NiPt3Sb4Y4 in P-43m, cubic / r2SCAN+rVV10 / average electron effective mass 0.77 m₀
ordered Sr0.5Ca0.5Hf0.5Zr0.5O3 in I-4, tetragonal / GGA-PBE / average electron effective mass 0.87 m₀
In3GaSe3S in Cm, sheet, 1 layer / r2SCAN+D4 / average electron effective mass 0.23 m₀
Na2CO3 in C2/m / r2SCAN+D3(BJ) / average electron effective mass 0.61 m₀
GaTe in R3m, rhombohedral, 2D sheet, 4 layers / PBE+D3(BJ) / average electron effective mass 0.26 m₀
B2O3 in R-3c, rhombohedral, 2D sheet, 4 layers / DFT-LDA / average electron effective mass 0.54 m₀
CdCl2 in P-4m2, tetragonal, 2D sheet, 3 layers / r2SCAN+D3(BJ) / average electron effective mass 0.43 m₀
AlGa2N4Y in P2/m, monoclinic / LAK / average electron effective mass 0.19 m₀
AgCrP2Se6 in C2, sheet, 2 layers / rev-vdW-DF2 / average electron effective mass 0.55 m₀
Sn2GeZnO4 in Pm, sheet, 2 layers / r2SCAN+rVV10 / average electron effective mass 0.89 m₀
CsKTe3 in Cmc21, orthorhombic / PBE+D3 / average electron effective mass 0.63 m₀
Al6As2PSb3 in Cm, monoclinic / r2SCAN+rVV10 / average electron effective mass 0.14 m₀